First-principles data

compound  space group  method  result
Au2ZrAl  Fm-3m  r2SCAN meta-GGA  reflectance (450 nm) 50 %; reflectance (550 nm) 55 %; reflectance (633 nm) 57 %; reflectance (650 nm) 58 %
Mg₆ZnSn  P4/mmm, #123  r2SCAN meta-GGA  shear modulus 24.1 GPa; Young's modulus 61.8 GPa; Poisson ratio 0.28; density 3.26 g/cm³; hydrostatic bulk modulus 46.7 GPa; universal anisotropy index 0.04
Ti₃Rh₄Ga  Pmma, #51  r2SCAN meta-GGA  interband ε2 (3 eV) 24; interband ε2 (5 eV) 12
filled skutterudite LaOs₄P₁₂  Im3̄, #204  r2SCAN meta-GGA  unscreened plasma energy of free electrons 1.69 eV; lowest plasmon 18.36 eV; sunlight absorbed by an opaque piece 61 %; daylight through a 10 nm film 30 %; mean interband ε2 from 800 to 2500 nm 6.7
Rb₆Au₅Cl  C2/m, #12  r2SCAN meta-GGA  formation energy -0.57 eV/atom
NbFe₂Pd  P4/mmm, #123  r2SCAN meta-GGA  magnetisation 0.61 T; spin polarisation at Fermi level -90 %
BaSr₃Ge₂  Pmc2₁, #26  r2SCAN meta-GGA  electrons per atom (filled shells, Ba 5p) 6.0; band centre from the valence band top (filled shells, Ba 5p) -13.96 eV; electrons per atom (filled shells, Ge 4s) 1.7; band centre from the valence band top (filled shells, Ge 4s) -7.17 eV; electrons per atom (filled shells, Ge 4p) 4.4; band centre from the valence band top (filled shells, Ge 4p) -0.92 eV
Ba₂ScV₃O₁₁  P2₁/c, #14  r2SCAN meta-GGA  field gradient Vzz (Sc) -5.10 ×10²¹ V/m²; field gradient's asymmetry (Sc) 0.94; quadrupole coupling size (Sc) 27.1 MHz; highest NQR line (Sc) 5.26 MHz
La2Ag3ZnIn4  P-4m2  r2SCAN meta-GGA  unscreened plasma energy of free electrons 4.64 eV; least unscreened plasma energy over polarisations 3.99 eV; lowest plasmon 11.04 eV; plasmonic quality −ε1/ε2 at 633 nm 0.35; sunlight absorbed by an opaque piece 40 %; daylight through a 10 nm film 34 %
barium metavanadate  C222, #21  r²SCAN shifted to the HSE06 gap  refractive index at 589 nm (along a) 2.07; refractive index at 589 nm (along b) 1.99; refractive index at 589 nm (along c) 2.01
Na₂AsS₂  C2/m, #12  r2SCAN meta-GGA  reflectance (450 nm) 15 %; reflectance (550 nm) 27 %; reflectance (633 nm) 39 %; reflectance (650 nm) 39 %
Mg6AgAl  I4/mmm  r2SCAN meta-GGA  calculated band gap 0.00 eV
perovskite CdVO₃  Pnma, #62  r²SCAN+U  bulk over shear modulus 2.14; longitudinal sound speed 7.02 km/s; transverse sound speed 3.77 km/s; mean sound speed 4.21 km/s; Debye temperature 569 K; minimum lattice thermal conductivity 1.7 W/(m K)
RbCaInF₆  Imma, #74  r2SCAN meta-GGA  quadrupole coupling size (Ca) 3.15 MHz; highest NQR line (Ca) 0.654 MHz; field gradient Vzz (In) 6.04 ×10²¹ V/m²; field gradient's asymmetry (In) 0.53; quadrupole coupling size (In) 113 MHz; highest NQR line (In) 18.4 MHz
TlCrGe2Br8  P-3  r²SCAN+U+rVV10  formation energy -0.74 eV/atom
Rb₂VCl₃F  Immm, #71  r²SCAN+U+rVV10  energy above hull 23 meV/atom; density 3.34 g/cm³